DFT (LDA) predicts that RhCo3Ni4Al8 [P4/mmm] has a lattice constant a of 2.831 Å, a lattice constant c of 22.77 Å, a density of 6.646 g/cm³, a mean distance to the nearest neighbour of 2.446 Å, a shortest distance from Ni to its first shell of neighbours of 2.451 Å and a longest distance from Ni to its first shell of neighbours of 2.831 Å.